Computed values

| Compound | Symmetry | System | Theory | Remark | Result |
|---|---|---|---|---|---|
| W2N | I41/amd | randomly placed Al atoms on W sites, 12.0 per 100 lattice sites, or 18% of the W sites, atoms at rest, averaged over directions | r2SCAN + Kubo-Greenwood on PBEsol geometries | not checked against measurements | residual (zero-temperature) resistivity 138 μΩ·cm; ρ_res/c (c = defect concentration) 12 μΩ cm per % of sites |
| ZrN | Fm-3m | randomly distributed Zr vacancies, 2.9 per 100 lattice sites, or 6% of the Zr sites, atoms at rest, averaged over directions | r2SCAN + Kubo-Greenwood on PBEsol geometries | not checked against measurements | residual (zero-temperature) resistivity 18.0 μΩ·cm; ρ_res/c (c = defect concentration) 6.2 μΩ cm per % of sites |
| NiSi2 | Fm-3m | randomly distributed C interstitials, 12.1 per 100 lattice sites, atoms at rest, averaged over directions | LDA + Kubo-Greenwood on PBEsol geometries | not checked against measurements; the lattice partly rebuilt itself on relaxing; a cell changed shape, which a film might not allow | residual (zero-temperature) resistivity 225 μΩ·cm; ρ_res/c (c = defect concentration) 19 μΩ cm per % of sites |
| structurally amorphous Ru80C20 | - | melt-quenched, atoms at rest | LDA + Kubo-Greenwood on PBEsol geometries | the same calculation in r2SCAN missed its lab check on glasses; not fully relaxed; a learned potential made the glass | residual electrical resistivity ρ_res 96.4 μΩ·cm |
| PtSi | Pnma | Si randomly substituted for Pt, 12.0 per 100 lattice sites, or 24% of the Pt sites, atoms at rest, averaged over directions | PBEsol + Kubo-Greenwood | not checked against measurements; the perfect host distorts too; part may come from the host's own distortion; the lattice partly rebuilt itself on relaxing; a cell changed shape, which a film might not allow; not fully relaxed | residual (zero-temperature) resistivity 204 μΩ·cm; ρ_res/c (c = defect concentration) 17 μΩ cm per % of sites |
| ZrSi | Cmcm | randomly distributed Si vacancies, 6.2 per 100 lattice sites, or 12% of the Si sites, atoms at rest, averaged over directions | r2SCAN + Kubo-Greenwood on PBEsol geometries | not checked against measurements | residual (zero-temperature) resistivity 150 μΩ·cm; ρ_res/c (c = defect concentration) 24 μΩ cm per % of sites |
| HfN | Fm-3m | randomly distributed N vacancies, 2.9 per 100 lattice sites, or 6% of the N sites, atoms at rest, averaged over directions | r2SCAN + Kubo-Greenwood on PBEsol geometries | not checked against measurements | residual (zero-temperature) resistivity 30.4 μΩ·cm; ρ_res/c (c = defect concentration) 11 μΩ cm per % of sites |
| W | Im-3m | randomly placed Si atoms on W sites, 6.0 per 100 lattice sites, atoms at rest, averaged over directions | LDA + Kubo-Greenwood on PBEsol geometries | not checked against measurements; spin-orbit coupling, which is left out, would probably raise it | residual (zero-temperature) resistivity 55.4 μΩ·cm; ρ_res/c (c = defect concentration) 9.2 μΩ cm per % of sites |
| TiC | Fm-3m | H randomly substituted for C, 12.0 per 100 lattice sites, or 24% of the C sites, atoms at rest, averaged over directions | r2SCAN + Kubo-Greenwood on PBEsol geometries | not checked against measurements | residual (zero-temperature) resistivity 206 μΩ·cm; ρ_res/c (c = defect concentration) 17 μΩ cm per % of sites |
| NiSi | Pnma | randomly distributed C interstitials, 3.1 per 100 lattice sites, begun on the site that a DFT search chose, atoms at rest, averaged over directions | PBEsol + Kubo-Greenwood | not checked against measurements; the interstitials may not be on their most stable site; another site could change it twofold or more | residual (zero-temperature) resistivity 72.3 μΩ·cm; ρ_res/c (c = defect concentration) 23 μΩ cm per % of sites |
| Mo | Im-3m | P randomly substituted for Mo, 3.0 per 100 lattice sites, atoms at rest, averaged over directions | PBEsol + Kubo-Greenwood | not checked against measurements | residual (zero-temperature) resistivity 22.8 μΩ·cm; ρ_res/c (c = defect concentration) 7.6 μΩ cm per % of sites |
| Pd2Si | P-62m | randomly placed Si vacancies, 3.2 per 100 lattice sites, or 10% of the Si sites, atoms at rest, averaged over directions | r2SCAN + Kubo-Greenwood on PBEsol geometries | not checked against measurements; part may come from the host's own distortion; many defects may have changed form on relaxing | residual (zero-temperature) resistivity 65.6 μΩ·cm; ρ_res/c (c = defect concentration) 21 μΩ cm per % of sites |
| TiAl | P4/mmm | randomly distributed O interstitials, 11.8 per 100 lattice sites, atoms at rest, averaged over directions | LDA + Kubo-Greenwood on PBEsol geometries | not checked against measurements | residual (zero-temperature) resistivity 106 μΩ·cm; ρ_res/c (c = defect concentration) 9.0 μΩ cm per % of sites |
| structurally amorphous Ir65Si35 | - | melt-quenched, atoms at rest | LDA + Kubo-Greenwood on PBEsol geometries | the same calculation in r2SCAN missed its lab check on glasses; not fully relaxed; a learned potential made the glass | residual electrical resistivity ρ_res 202 μΩ·cm |
| structurally amorphous Cu65C35 | - | melt-quenched, atoms at rest | r2SCAN + Kubo-Greenwood on PBEsol geometries | this method missed its lab check on glasses; the cells have too few levels near the Fermi level for a sure extrapolation; the true value may be far higher, owing to localization; some light atoms bonded to each other; not fully relaxed; a learned potential made the glass | residual electrical resistivity ρ_res 341 μΩ·cm |
| NbSi2 | P6222 | Nb randomly substituted for Si, 5.8 per 100 lattice sites, or 9% of the Si sites, atoms at rest, averaged over directions | r2SCAN + Kubo-Greenwood on PBEsol geometries | not checked against measurements | residual (zero-temperature) resistivity 185 μΩ·cm; ρ_res/c (c = defect concentration) 32 μΩ cm per % of sites |
| Cr3Si | Pm-3n | site-exchange disorder, long-range order parameter 0.75, where 1 is ordered and 0 random, atoms at rest, averaged over directions | r2SCAN + Kubo-Greenwood on PBEsol geometries | not checked against measurements | residual (zero-temperature) resistivity 101 μΩ·cm |
| TaC | Fm-3m | randomly distributed Ta vacancies, 2.9 per 100 lattice sites, or 6% of the Ta sites, atoms at rest, averaged over directions | LDA + Kubo-Greenwood on PBEsol geometries | not checked against measurements | residual (zero-temperature) resistivity 34.8 μΩ·cm; ρ_res/c (c = defect concentration) 12 μΩ cm per % of sites |
| RhAl | Pm-3m | randomly distributed O interstitials, 6.1 per 100 lattice sites, atoms at rest, averaged over directions | LDA + Kubo-Greenwood on PBEsol geometries | not checked against measurements | residual (zero-temperature) resistivity 183 μΩ·cm; ρ_res/c (c = defect concentration) 30 μΩ cm per % of sites |
| Os2Al3 | I4/mmm | randomly distributed Al vacancies, 6.0 per 100 lattice sites, or 10% of the Al sites, atoms at rest, averaged over directions | LDA + Kubo-Greenwood on PBEsol geometries | not checked against measurements; spin-orbit coupling, which is left out, would probably raise it | residual (zero-temperature) resistivity 106 μΩ·cm; ρ_res/c (c = defect concentration) 18 μΩ cm per % of sites |
| CoSi2 | Fm-3m | P randomly substituted for Si, 2.9 per 100 lattice sites, or 4% of the Si sites, atoms at rest, averaged over directions | LDA + Kubo-Greenwood on PBEsol geometries | not checked against measurements; the extrapolation to zero broadening is over 20% unsure; may be somewhat high, as the method gives the perfect crystal a resistivity too | residual (zero-temperature) resistivity 2.5 μΩ·cm; ρ_res/c (c = defect concentration) 0.86 μΩ cm per % of sites |
| RhSi | Pnma | randomly distributed Rh vacancies, 12.0 per 100 lattice sites, or 24% of the Rh sites, atoms at rest, averaged over directions | PBEsol + Kubo-Greenwood | not checked against measurements; the true value may be far higher, owing to localization; the host has few or slow carriers, so it may be off severalfold | residual (zero-temperature) resistivity 320 μΩ·cm; ρ_res/c (c = defect concentration) 27 μΩ cm per % of sites |
| Ti | P63/mmc | randomly distributed N interstitials, 12.0 per 100 lattice sites, atoms at rest, averaged over directions | LDA + Kubo-Greenwood on PBEsol geometries | not checked against measurements | residual (zero-temperature) resistivity 111 μΩ·cm; ρ_res/c (c = defect concentration) 9.3 μΩ cm per % of sites |
| TiN | Fm-3m | O randomly substituted for N, 5.8 per 100 lattice sites, or 12% of the N sites, atoms at rest, averaged over directions | PBEsol + Kubo-Greenwood | not checked against measurements | residual (zero-temperature) resistivity 23.0 μΩ·cm; ρ_res/c (c = defect concentration) 4.0 μΩ cm per % of sites |
| ScAl | Pm-3m | randomly placed Sc atoms on Al sites, 6.1 per 100 lattice sites, or 12% of the Al sites, atoms at rest, averaged over directions | PBEsol + Kubo-Greenwood | not checked against measurements; run without spin, though such a defect may be magnetic | residual (zero-temperature) resistivity 136 μΩ·cm; ρ_res/c (c = defect concentration) 22 μΩ cm per % of sites |
| CoSi | P213 | Si randomly substituted for Co, 12.0 per 100 lattice sites, or 24% of the Co sites, atoms at rest, averaged over directions | PBEsol + Kubo-Greenwood | not checked against measurements; the lattice partly rebuilt itself on relaxing; a cell changed shape, which a film might not allow; not fully relaxed | residual (zero-temperature) resistivity 252 μΩ·cm; ρ_res/c (c = defect concentration) 21 μΩ cm per % of sites |
| HfSi | Pnma | randomly distributed Si vacancies, 6.2 per 100 lattice sites, or 12% of the Si sites, atoms at rest, averaged over directions | r2SCAN + Kubo-Greenwood on PBEsol geometries | not checked against measurements; spin-orbit coupling, which is left out, would probably raise it | residual (zero-temperature) resistivity 149 μΩ·cm; ρ_res/c (c = defect concentration) 24 μΩ cm per % of sites |
| structurally amorphous HfAl | - | melt-quenched, atoms at rest | r2SCAN + Kubo-Greenwood on PBEsol geometries | this method missed its lab check on glasses; a learned potential made the glass | residual electrical resistivity ρ_res 199 μΩ·cm |
| Re2Al | I4/mmm | site-exchange disorder, long-range order parameter -0.01, where 1 is ordered and 0 random, atoms at rest, averaged over directions | PBEsol + Kubo-Greenwood | not checked against measurements; a cell changed shape, which a film might not allow | residual (zero-temperature) resistivity 178 μΩ·cm |
| structurally amorphous HfSi2 | - | melt-quenched, atoms at rest | LDA + Kubo-Greenwood on PBEsol geometries | the same calculation in r2SCAN missed its lab check on glasses; such Si-rich glasses come out far too low; a learned potential made the glass | residual electrical resistivity ρ_res 157 μΩ·cm |
| CuAl2 | I4/mcm | randomly distributed O interstitials, 2.9 per 100 lattice sites, atoms at rest, averaged over directions | PBEsol + Kubo-Greenwood | not checked against measurements | residual (zero-temperature) resistivity 21.6 μΩ·cm; ρ_res/c (c = defect concentration) 7.6 μΩ cm per % of sites |
| Ni2Si | Pnma | randomly placed Si vacancies, 6.2 per 100 lattice sites, or 19% of the Si sites, atoms at rest, averaged over directions | r2SCAN + Kubo-Greenwood on PBEsol geometries | not checked against measurements | residual (zero-temperature) resistivity 101 μΩ·cm; ρ_res/c (c = defect concentration) 16 μΩ cm per % of sites |